{"formula": "Pu₂OBr₈", "sg": "Immm", "xc": "r2SCAN+rVV10", "electron density of states mass [m_e]": 7.9, "effective density of conduction states at 300 K [per cm³]": 5.5e+20, "distance to the next conduction band of its spin [eV]": 0.06, "hole mass [m_e]": 7.4, "hole density of states mass [m_e]": 7.7, "effective density of valence states at 300 K [per cm³]": 5.4e+20}